Computed values

- decomposition of chemisorbed or physisorbed Hf(NH3)Br to surface-bound Hf(NH3) and Br on Hf/N-terminated HfN(100): optB88-vdW//rev-vdW-DF2 (remark: this method puts whole depositions too far uphill) ΔE_rxn (species adsorbed separately) 0.56 eV
- bare Si(001)-2×1, gain peak (mostly the symmetric Sn-H stretch of SnH2 bonded to Ge) in the infrared difference spectrum (after less before, reacting groups only, field normal to the surface, 20 cm-1 line width) of the step SnH4(g) → SnH3* + H* (at neighbouring atoms of two dimers in one row (bare Si and bare Ge)), lateral cell size 2.4 nm²: r2SCAN+rVV10 (remark: the product may have lower forms) harmonic frequency 1870 cm^-1